crystal & system & theory & remark & result \\
\hline
baddeleyite-type hafnia & vacancy–Ca defect pair (Vac_O–Ca_Hf), oxygen site having 3 hafnium neighbours, mean distance 2.08 Å, excess of spin-up over spin-down worth 0 μB at charge +2 and 1 μB at charge +1, charge +2 relaxed to a metastable form & HSE06 hybrid DFT & may be a broken-symmetry spin state; one charge is never the lowest (negative U); such values missed their lab check & accepting-mode phonon energy ħΩ for charge state +2, along the +2/+1 configuration coordinate 25 meV; reorganisation energy λ for q = +1, starting at the q = +2 equilibrium geometry 1.28 eV; S (q = +1, from the q = +2 geometry) 38; accepting-mode phonon energy ħΩ for charge state +1, along the +2/+1 configuration coordinate 28 meV; photoluminescence linewidth at 0 K for recombination of a conduction-band electron with the defect in charge state +2 0.54 eV \\
the reaction NH3* + F* → NH2* + HF* on Ir(211) precovered with 12.8 F per nm² & 1.09 nm² cell & r²SCAN+rVV10//rev-vdW-DF2 & not checked against measurements; the layer rearranges into a higher form than its reference, and a lower one may exist; an adsorbed state may be short-lived & reaction energy with each species adsorbed separately -0.33 eV \\